DFT results

bixbyite In2O3 (Ia-3), Ir on In's site, on the 8a site with 6 O neighbours at a mean 2.18 Å
functional: DD-RSH-CAM
nearest-neighbour Ir–O distance, charge state 0: 2.08 Å
off-center displacement of Ir (charge state 0): 0.00 Å

baddeleyite-type HfO2, iridium at the hafnium position (Ir(Hf))
functional: HSE06 hybrid DFT
nearest-neighbour Ir–O distance, charge state 0: 1.94 Å
off-center displacement of Ir (charge state 0): 0.22 Å
nearest-neighbour Ir–O distance, charge state -1: 1.99 Å
off-center displacement of Ir (charge state -1): 0.29 Å
nearest-neighbour Ir–O distance, charge state -3: 1.99 Å
off-center displacement of Ir (charge state -3): 0.93 Å